Computed values

MgAl2O4 spinel (space group Fd-3m), In substituting for Al, 1 in 16 | GW (G0W0 from r2SCAN) | computed widest gap near the Fermi level: 7.354 eV | computed gap between filled and empty levels: 7.354 eV